GGA-PBEsol predicts that Zn substituting for Pb in rock-salt PbTe in Fm-3m (1 in 16) has a substitution energy E_sub of 0.73 eV. GGA-PBEsol gives a palladium-for-nickel substitution in NiCu₂O₄ in Fddd (sublattice concentration 1/4) a substitution energy E_sub of 1.77 eV. GGA-PBEsol predicts that Al substituting for Zn (site 5 of 5) in Cd3Zn5O8 in P3m1 (1 in 15) has a substitution energy E_sub of -3.45 eV. BEEF-vdW gives a zinc-for-germanium substitution in ScAlGe in I4/mmm (sublattice concentration 1/10) (remark: doubtful: it includes the strain energy of another functional's geometry) a substitution energy E_sub of 0.50 eV. r2SCAN+SOC gives an iridium-for-zinc substitution in Ti₂ZnN MAX phase (sublattice concentration 1/8) (remark: doubtful: it includes the strain energy of another functional's geometry) a substitution energy E_sub of -0.53 eV. r2SCAN+SOC gives a potassium-for-barium substitution in BaPtBi in P6̄m2 (sublattice concentration 1/8) (remark: doubtful: it includes the strain energy of another functional's geometry) a substitution energy E_sub of 1.82 eV. GGA-PBEsol predicts that a zinc-for-indium substitution (site 1 of 2) in Pd₁₂In₃Sn in P4/mmm (sublattice concentration 1/6) has a substitution energy E_sub of 0.70 eV. GGA-PBEsol gives Al substituting for Zn (6-fold site) in Cu2ZnO4 in R3m (1 in 4) a substitution energy E_sub of -5.14 eV. HSE06 hybrid DFT gives a lead-for-iron substitution in iron(III) vanadate in Pnc2 (sublattice concentration 1/4) (remark: not the ground state; doubtful: it includes the strain energy of another functional's geometry) a substitution energy E_sub of 2.99 eV. r2SCAN meta-GGA predicts that a lead-for-lithium substitution (6-fold site) in Li₂MgCoF₆ in R3 (sublattice concentration 1/8) has a substitution energy E_sub of 4.89 eV. GGA-PBEsol predicts that a titanium-for-aluminum substitution (site 4 of 5) in In₃Al₅P₈ in R3m (sublattice concentration 1/20) has a substitution energy E_sub of 0.90 eV. r2SCAN meta-GGA gives a zinc-for-bismuth substitution in Rb₂LaBiSe₄ in P2/m (sublattice concentration 1/4) a substitution energy E_sub of 1.43 eV. r2SCAN meta-GGA predicts that N substituting for O (4-fold site) in RbFeS2O8 in P-3 (1 in 24) (remark: not the ground state) has a substitution energy E_sub of 5.44 eV. r2SCAN+rVV10 gives Rh substituting for Mg in wurtzite MgSe in P63mc (1 in 24) (remark: doubtful: it includes the strain energy of another functional's geometry) a substitution energy E_sub of 4.06 eV. GGA-PBEsol gives a ruthenium-for-cobalt substitution in Mn₂CoAl in F4̄3m (sublattice concentration 1/8) (remark: doubtful) a substitution energy E_sub of 0.33 eV. HSE06+D3(BJ) gives a gallium-for-tin substitution in HfSnS₂Se₂ in P3̄m1 (sublattice concentration 1/4) (remark: doubtful: it includes the strain energy of another functional's geometry) a substitution energy E_sub of 0.79 eV. r2SCAN meta-GGA gives Ag substituting for Ge in L12 Ni3Ge in Pm-3m (1 in 8) a substitution energy E_sub of 2.40 eV. PET-OMat-S (machine-learned potential) gives a nitrogen-for-carbon substitution in Ni₆In₂C in P4/mmm (sublattice concentration 1/4) a substitution energy E_sub of -0.11 eV. r2SCAN+rVV10 predicts that a copper-for-cobalt substitution in Heusler TiCo₂Al in Fm3̄m (sublattice concentration 1/16) has a substitution energy E_sub of 0.69 eV. r2SCAN+rVV10 gives an iron-for-tungsten substitution in tungstic oxide in Pbcn (sublattice concentration 1/8) (remark: doubtful: it includes the strain energy of another functional's geometry) a substitution energy E_sub of 7.52 eV. HSE06 hybrid DFT gives Cd substituting for Hg in Ag2HgSnTe4 in I-42m (1 in 4) (remark: doubtful: it includes the strain energy of another functional's geometry) a substitution energy E_sub of -0.63 eV. r2SCAN+rVV10 predicts that O substituting for N (next to 3 Sc and 3 Zr) in Sc3Zr5N8 in R-3m (1 in 16) has a substitution energy E_sub of -1.77 eV. r2SCAN meta-GGA predicts that a vanadium-for-platinum substitution in platinum dinitride in Pa3̄ (sublattice concentration 1/8) has a substitution energy E_sub of -1.27 eV. r2SCAN meta-GGA predicts that a germanium-for-tin substitution in La₄SnSb₂ in I4̄2d (sublattice concentration 1/4) has a substitution energy E_sub of -0.04 eV. DFT-LDA gives an antimony-for-arsenic substitution (site 3 of 3) in Al₇P₂As₅ in Imm2 (sublattice concentration 1/10) (remark: doubtful: it includes the strain energy of another functional's geometry) a substitution energy E_sub of 0.92 eV. vdW-DF3-opt1 gives an iodine-for-selenium substitution in Hg₄SSe₂Te in Pmm2 (sublattice concentration 1/8) (remark: doubtful: it includes the strain energy of another functional's geometry) a substitution energy E_sub of -0.28 eV. HSE06 hybrid DFT predicts that a selenium-for-oxygen substitution (next to 2 Sb and 1 Sc) in ScSbO₄ in C2/c (sublattice concentration 1/16) has a substitution energy E_sub of 4.75 eV. GGA-PBEsol predicts that a platinum-for-tin substitution in cassiterite (stannic oxide) (sublattice concentration 1/8) has a substitution energy E_sub of 3.74 eV. GGA-PBEsol predicts that a lithium-for-copper substitution (next to 2 Ag and 10 Cu) in NiAg₂Cu₅ in Pmmm (sublattice concentration 1/20) has a substitution energy E_sub of -0.30 eV. HSE06 hybrid DFT predicts that a cobalt-for-rhodium substitution in SrRhNiGa₂ in I4̄m2 (sublattice concentration 1/5) has a substitution energy E_sub of 2.10 eV. r2SCAN meta-GGA predicts that a tungsten-for-tantalum substitution (15-fold site) in Ta₇Ir₆ in R3̄m (sublattice concentration 1/28) has a substitution energy E_sub of 1.01 eV. HSE06 hybrid DFT predicts that a chlorine-for-selenium substitution in Pb₅SnS₅Se in P3m1 (sublattice concentration 1/4) (remark: doubtful: it includes the strain energy of another functional's geometry) has a substitution energy E_sub of 0.04 eV.